Simulation summary

crystal & symmetry & system & functional & remark & result & expt. \\
\hline
Zr5Te4(001) surface & I4/m & 5.7 Å film & r²SCAN & - & calculated electronic band gap 0.0 eV & - \\
Al5S8 & F-43m & - & r²SCAN & - & volume per atom 19 A^3/atom & - \\
RuTiSi & Pnma & Va_Ti[0] defect, 24-atom cell, from the pure elements & rMS-RPBEl & doubtful: it includes the strain energy of another functional's geometry & formation enthalpy 4.3 eV & - \\
Mn3Si & Fm-3m & - & r²SCAN-L & - & density of states N(E) averaged over approximately EF ± 0.4 eV 0.803 states/eV per atom; spin polarisation near the Fermi level -14.55 %; maximum spin magnetic moment on a single atom 1.599 Bohr magnetons & ordered moment 1.72 μB (D0_3, for Mn, 4.2 K, C site) \\
infinite-layer SrCuO2 & P4/mmm & Si substituting for Cu, 1 in 8 & r²SCAN & - & doped-site bond distance d_avg, averaged over the 4 nearest neighbours 1.617 Å; volumetric strain based on volume per atom 4.254 % & - \\
Zn3CuAu2Sc3 & P31m & Sc_Au[0] defect, 27-atom cell & BEEF-vdW & - & density of states N(E) averaged over approximately EF ± 0.4 eV 0.730 states/eV per atom & - \\
CaO2 & - & (001)-oriented slab, about 14 Å thick, with Sr for the outermost Ca & r²SCAN & - & calculated smallest direct gap 2.259 eV & - \\
GaCuMg2Se4 & I-42m & As_Se defect, 1 in 20 & LDA & doubtful: the moment doesn't fit the electron count, so bands are partly filled on this k-mesh & net spin magnetisation per cell 0.670 Bohr magnetons; maximum spin magnetic moment on a single atom 0.131 Bohr magnetons & - \\
V5K3O14 & P31m & Ti_V defect (4-fold site), 1 in 10 & r²SCAN & - & cell parameter a 8.682 Å; lattice constant c 5.097 Å; doped-site bond distance d_avg, averaged over the 4 nearest neighbours 1.816 Å; volumetric strain based on volume per atom 1.524 % & - \\
AlCuNiNb(110) surface & F-43m & 8.5 Å film & r²SCAN+rVV10 & - & density of states N(E) averaged over approximately EF ± 0.2 eV 0.501 states/eV per atom & - \\
Ge6SSeTe4 & P3m1 & Cl_S defect, 1 in 4 & HSE06 & - & calculated largest spacing between adjacent energy levels near the Fermi level 0.567 eV; calculated occupied-unoccupied gap 0.000 eV & - \\
PtSrPoO6 & P312 & Ar_i[0] defect, 27-atom cell, from the pure elements & PBEsol & - & formation enthalpy 2.4 eV & - \\
In7Zn & Fm-3m & Mg_Zn defect, 1 in 4 & r²SCAN+rVV10 & - & energy of substitution -0.7 eV & - \\
Sn2MnY6(10-10) surface & P-62m & 14.0 Å film & optB88-vdW & - & magnetic moment 0.0 μB/atom & - \\
Al4Cu5Ni & P3m1 & Si_Al defect (site 1 of 4), 25% Si & r²SCAN & doubtful & net spin magnetisation per cell 0.578 Bohr magnetons; maximum spin magnetic moment on a single atom 0.540 Bohr magnetons & - \\
Co5Fe3 & R-3m & Va_Fe[0] defect (site 2 of 2), 32-atom cell & r²SCAN & - & average outward displacement of the defect's nearest neighbors -0.022 Å; maximum host-atom displacement Δr_max 0.036 Å & - \\
SnLa2BaO6 & P2_1/c & - & HSE06 & - & cell parameter a 5.837 Å; cell parameter along the b axis 6.332 Å; lattice constant c 10.51 Å & - \\
Pb6STe2Se3 & C2/m & - & LDA & doubtful: it includes the strain energy of another functional's geometry & mixing energy relative to Pb6STe5 and Pb6SSe5 in the C2/m structure 2.596 meV per atom & - \\
Ag3SiTe4 & Pmn2_1 & Va_Te[0] defect (site 2 of 3), 32-atom cell, from the pure elements & r²SCAN+SOC & doubtful: it includes the strain energy of another functional's geometry & formation enthalpy 1.4 eV & - \\
ZrPbO3(110) surface & P2_1/c & 8.7 Å film & LDA & - & E_vac − E_CBM 3.2 eV & - \\
BiAl2Pd9 & P4/mmm & Pd_Al[0] defect, 48-atom cell & HSE06 & - & density of states N(E) averaged over approximately EF ± 0.4 eV 0.419 states/eV per atom & - \\
PbRu8B9 & R3m & far pair & PBEsol & doubtful: the cell, or its vacuum, may be too small for this result & binding energy Eb of the defect pair (negative for attraction) -0.494 eV & - \\
PdRb2O2 & Immm & - & MS0 & - & electron effective mass 1.90 m0 & - \\
NiFeZr5Hf & Fmm2 & - & PET-OMat-S (machine-learned potential) & - & mixing energy relative to Hf6FeNi and Zr6FeNi in the I4/mmm structure 6.668 meV per atom & - \\
PbCa20Sb11 & Amm2 & - & LDA & - & density of states N(E) averaged over approximately EF ± 0.4 eV 0.324 states/eV per atom & - \\
PdTi8Si2Sb4 & C2 & - & HSE06 & - & density of states N(E) averaged over approximately EF ± 0.4 eV 0.607 states/eV per atom & - \\
YPt5Al2 & I4/mmm & (100) surface, 10.2 Å film & BEEF-vdW & doubtful: it includes the strain energy of another functional's geometry & E_surf 1.7 J/m2 & - \\
ZrTiNi4Te6 & Pm & - & r²SCAN+rVV10 & - & density of states N(E) averaged over approximately EF ± 0.4 eV 0.760 states/eV per atom & - \\
TaRh2 & Cmcm & - & r²SCAN+D3(BJ)-ATM+SOC & - & enthalpy of formation -0.6 eV/atom & - \\
TlNa2SbI6 & R3 & Mg_Na defect (site 1 of 2), 1 in 8 & r²SCAN+rVV10 & doubtful: it includes the strain energy of another functional's geometry & energy of substitution 1.3 eV & - \\
InSe2 & C2/m & sheet, 2 layers & r²SCAN+D3(BJ) & - & ionisation energy 5.9 eV & - \\
M'-TaLuO4 & P2/c & Sr_Lu defect, 1 in 4 & HSE06 & doubtful: it includes the strain energy of another functional's geometry & energy of substitution 5.3 eV & - \\